LAK on r2SCAN geometries predicts that a Ga atom (neighbours O at 1.84, 1.85, 1.89 and 2.03 Å; nearest metal Ga at 2.73 Å; 1.61 Å from the defect) at an O vacancy (charge +1; the missing O was bonded to 1 In, 1 Ga and 1 Zn; nearest metals Ga at 1.6 Å, Zn at 1.8 Å, In at 2.0 Å, Zn at 3.4 Å and In at 3.4 Å) in a-InGaZnO4 (cooling rate 3 K/ps) (remark: a learned potential made the glass; this form is never the stable one in HSE06) has a s-orbital spin population in the atom's PAW sphere of 0.031 electrons, a spin-up minus spin-down p occupancy of the atom's PAW sphere of 0.029 electrons and a l = 2 spin population in the atom's PAW augmentation sphere of 0.007 electrons.